Computed values

Compound	Space group	measured	Theory	Remark	Calculated band gap [eV]
Cs7Sm2Zn7	P-3m1	-	r2SCAN	4f levels left out	0.00
SrMn2N2	P-3m1	-	r2SCAN	-	0.29
Bi2S6Sr5Te2	P-3m1	-	HSE06	-	1.60
BiO6Ra2Y	Fm-3m	-	r2SCAN	-	2.58
F6KRh	R-3	-	HSE06	-	2.06
Ca3Fe2O5I2	I4/mmm	-	HSE06	-	3.15
chalcopyrite silver thioaluminate	I-42d	band gap = 3.13 eV (chalcopyrite)	HSE06	-	3.16
Ag2PbS2	P-3m1	-	HSE06	-	1.07